formula  system  theory  remark  result
unmodified platinum (111)  ordered monolayer of the carboxylic acid C13H10O2 (R-COOH → RCOO* + ½ H2, R = biphenyl-4-yl), molecules packed at 5 per nm², 2 to a cell  BEEF-vdW on rev-vdW-DF2 geometries  this kind of calculation missed its lab check; such changes were mostly too negative  Φ_coated − Φ_uncoated -2.26 eV
bare RuAl(110)  ordered monolayer of the carboxylic acid C12H25NO2 (R-COOH → RCOO* + ½ H2, R = 11-aminoundecyl), 3.99 molecules per nm², 1 per cell  r2SCAN+rVV10 on rev-vdW-DF2 geometries  this kind of calculation missed its lab check; r2SCAN+rVV10's magnetism here may be an artefact; such changes were mostly too negative  Φ_coated − Φ_uncoated -2.31 eV
adsorbate-free monoclinic ZrO2(001) surface  ordered monolayer of the alcohol C18H38O (R-OH → RO* + H*, R = octadecyl, H* on a surface anion), molecules packed at 2.48 per nm², 2 to a cell  optB88-vdW on rev-vdW-DF2 geometries  this kind of calculation missed its lab check; such changes were mostly too negative; the surface may rebuild to a lower form  change in work function after coating, taken as the vacuum-level step with band bending neglected -1.13 eV
bare Pd(111)  ordered monolayer of the phosphonic acid C18H39O3P (R-PO(OH)2 → RPO3H* + ½ H2, R = octadecyl), 5.09 molecules per nm², 1 per cell  r2SCAN+rVV10 on rev-vdW-DF2 geometries  this kind of calculation missed its lab check; r2SCAN+rVV10's magnetism here may be an artefact; such changes were mostly too negative  Φ_coated − Φ_uncoated -1.53 eV
bare Au(111)  ordered monolayer of the carboxylic acid C7HF5O2 (R-COOH → RCOO* + ½ H2, R = pentafluorophenyl), 3.92 molecules per nm², 2 per cell  r2SCAN+rVV10 on rev-vdW-DF2 geometries  this kind of calculation missed its lab check; such changes were mostly too negative; without the herringbone reconstruction  Φ_coated − Φ_uncoated 0.97 eV